Sc2Ge3S3Te3 (R3m); r²SCAN+rVV10; density of electronic states g(E) within roughly 0.4 eV on either side of the Fermi level 0.243 states/eV per atom
Nb3W6Ta2Mo (Immm); TASK; density of electronic states g(E) within roughly 0.4 eV on either side of the Fermi level 0.546 states/eV per atom
Ti13Fe3 (Amm2); vdW-DF2 (remark: doubtful: the cells may differ in a second way, such as a distortion that only some of them made, so their differences needn't come from the stated change); density of electronic states g(E) within roughly 0.4 eV on either side of the Fermi level 1.225 states/eV per atom
NbPdSi (Pnma), +2% (001) biaxial strain, out-of-plane dimension fixed; r²SCAN+SOC; density of electronic states g(E) within roughly 0.4 eV on either side of the Fermi level 0.539 states/eV per atom
ZrSnS3Se (Cm); rev-vdW-DF2; density of electronic states g(E) within roughly 0.4 eV on either side of the Fermi level 0.190 states/eV per atom
ordered Sr0.5Ca0.5YO4 (Cm); PBEsol; density of electronic states g(E) within roughly 0.4 eV on either side of the Fermi level 0.889 states/eV per atom
Pt3ZnPbSb (Amm2); PBEsol; density of electronic states g(E) within roughly 0.4 eV on either side of the Fermi level 0.369 states/eV per atom
Pd2Pt7AuAg (Cm), +1% (010) biaxial strain, out-of-plane dimension fixed; r2SCAN; density of electronic states g(E) within roughly 0.4 eV on either side of the Fermi level 1.252 states/eV per atom; E(ε) − E(0) 4.296 meV atom⁻¹; mean biaxial stress (tension positive) 4.219 GPa
MnPdNi4 (F-43m), spin arrangement: tetrahedral; HSE06; density of electronic states g(E) within roughly 0.4 eV on either side of the Fermi level 0.324 states/eV per atom; largest local spin magnetic moment μ_spin 4.264 μ_B
ordered Pt2Si0.5Ge0.5 (Pmn21); LAK; density of electronic states g(E) within roughly 0.4 eV on either side of the Fermi level 0.177 states/eV per atom
ZrTiAs2Se2 (Imm2); vdW-DF-cx; density of electronic states g(E) within roughly 0.4 eV on either side of the Fermi level 0.231 states/eV per atom
ZrPd2Si3 (I4/mmm); r2SCAN; density of electronic states g(E) within roughly 0.4 eV on either side of the Fermi level 0.321 states/eV per atom